[r2SCAN+rVV10] orthorhombic Cs₂Ag₂ZrTe₄ (C222, No. 21), neutral vacancy on the tellurium sublattice (V_{Te}): change of the net moment by a vacancy = 0.00 μB